Crystal; Symmetry; experiment; Functional; Remark; Compression modulus [GPa]
AgCu3Rh2; P4/mmm; -; HSE; doubtful; 143
Be3MgSe4; P-43m; -; r²SCAN; -; 71
zinc-blende GaN; F-43m; GaN (wurtzite, P63mc): bulk modulus 210 GPa (Brillouin scattering); r²SCAN; -; 197
F6Li2Te; P-31m; -; SevenNet-l3i5+D3(BJ) (machine-learned potential); -; 54
CuPSr; P-6m2; -; PET-OMAD-S (machine-learned potential); -; 68
PtSe3TeTi; P3m1; -; HSE06+D3(BJ); -; 55
Ca4NiRu3Zn2; Cm; -; GGA-PBEsol; -; 81
Nb4GaSi; I422; -; MACE-MPA-0 (machine-learned potential); -; 222
BaCu2Ni3; P6/mmm; -; HSE; -; 94
Ba4Bi3PZn2; Cm; -; MACE-MPA-0 (machine-learned potential); -; 31
Al3Ga2InP6; P-4m2; -; GFN1-xTB (tight binding); -; 71
CaNiZn4; P-6m2; -; SevenNet-0 (machine-learned potential); -; 66